First-principles data

Task: estimate the HSE06 on r²SCAN geometries result for an O atom (bonded to 2 In and 2 Zn at 1.92 to 2.21 Å) in amorphous InGaZnO4 with a low mass density of 5.53 g cm⁻³ (quenched sample no. 7, free of defects) (remark: such values missed their lab check; a learned potential made the glass).
Answer: quadrupole coupling C_Q of ¹⁷O -1.01 MHz

Q: What does LAK on r²SCAN geometries give for an O atom (bonded to 3 In and 1 Ga; 3.31 Å from the defect) at interstitial H (charge -1; as a hydroxyl; nearest metals In at 2.7 Å, In at 2.7 Å, In at 2.9 Å, In at 3.0 Å and Ga at 3.0 Å) in amorphous In-Ga-Zn oxide (In:Ga:Zn = 3:1:1) (remark: such values missed their lab check; a learned potential made the glass; metals trap two of the electrons, and in HSE06 such forms are almost never as stable as charge +1)?
A: The quadrupole coupling C_Q of ¹⁷O is -1.30 MHz.

Q: What does LAK on r²SCAN geometries give for an O atom (bonded to 1 In and 3 Zn; 2.99 Å from the defect) at an O vacancy holding one H (charge -1; as H on metal; the missing O was bonded to 1 In, 1 Ga and 2 Zn; nearest metals Zn at 2.0 Å, In at 2.1 Å, Zn at 2.3 Å, Ga at 2.4 Å and Zn at 2.9 Å) in a-In–Ga–Zn–O with cation ratio In:Ga:Zn = 5:1:6 (remark: such values missed their lab check; a learned potential made the glass; it may ionize in a larger cell; metals trap two of the electrons, and in HSE06 such forms are almost never as stable as charge +1)?
A: The quadrupole coupling C_Q of ¹⁷O is 3.70 MHz.

Q: What does LAK on r²SCAN geometries give for an O atom (bonded to 2 Ga and 1 Zn; 3.04 Å from the defect) at an O vacancy (charge +2; the missing O was bonded to 1 Ga and 3 Zn; nearest metals Zn at 2.1 Å, Ga at 2.3 Å, Zn at 2.5 Å, Zn at 2.6 Å and Zn at 3.1 Å) in a-In–Ga–Zn–O with cation ratio In:Ga:Zn = 1:3:6 (remark: such values missed their lab check; a learned potential made the glass; includes a lasting rearrangement of the glass)?
A: The quadrupole coupling C_Q of ¹⁷O is 4.84 MHz.